Calculated properties

- Zr3Sc3Ru2Pd4 [I4/mmm], (110) biaxial strain, ε = -0.8%: HSE06 electronic density of states near the Fermi level (within about 0.4 eV) 0.490 states/eV per atom, E_strain 1.917 meV per atom, average in-plane stress (tensile positive) -2.244 GPa
- Hf2TiZr6Ag3 [Cmmm], (001) biaxial strain, ε = +1.5%: r²SCAN electronic density of states near the Fermi level (within about 0.4 eV) 0.844 states/eV per atom, E_strain 3.021 meV per atom, average in-plane stress (tensile positive) 1.441 GPa
- TaNiCo4 [F-43m]: LDA electronic density of states near the Fermi level (within about 0.4 eV) 1.587 states/eV per atom, spin polarization near E_F -47.83 %, maximum site-projected spin moment 0.879 Bohr magnetons
- Pd4Pt [Fmmm]: optB86b-vdW+SOC electronic density of states near the Fermi level (within about 0.4 eV) 1.622 states/eV per atom
- Zn2P [C2/m]: PBEsol electronic density of states near the Fermi level (within about 0.4 eV) 0.291 states/eV per atom, frequency of the highest optical mode at Γ in the computed cell 462.8 1/cm
- rutile-type RuO2: SG4 electronic density of states near the Fermi level (within about 0.4 eV) 0.686 states/eV per atom
- Ti2V3Fe [R-3m]: HSE06 electronic density of states near the Fermi level (within about 0.4 eV) 0.566 states/eV per atom
- V3Mo2 [Fmmm]: r²SCAN electronic density of states near the Fermi level (within about 0.4 eV) 1.032 states/eV per atom, frequency of the highest optical mode at Γ in the computed cell 294.9 1/cm